Ba12P6N (space group #148) / r2SCAN+rVV10 / minimum barium–nitrogen bond distance d_min: 2.82 Å / minimum barium–phosphorus bond distance d_min: 3.14 Å
magnetoplumbite-type Al12CaO19 / r²SCAN / electron density-of-states effective mass: 0.45 m₀ / CB effective density of states at 300 K: 7.6e+18 per cm³ / E_CB2 − E_CB1: 0.08 eV / effective mass of holes: 1.8 m₀ / DOS effective mass m*_DOS (holes): 2.6 m₀ / effective DOS Nv (T = 300 K): 1.1e+20 per cm³